First-principles data

Formula, Space group, System, Method, Remark, "Pd-rich equilibrium activation enthalpy of diffusion via V_Pd, with its most stable site as the zero of energy [eV]", "Equilibrium activation energy for diffusion by the Pd vacancy mechanism, relative to its most stable site (Si-rich limit) [eV]"
Pd2Si, "P-62m, No. 189", "copper impurity atoms dissolved, rich limits set by the pure elements or spontaneous vacancies, ignoring other compounds", RPBE on r2SCAN geometries, the same calculation in r2SCAN missed its lab check, 3.60, 1.23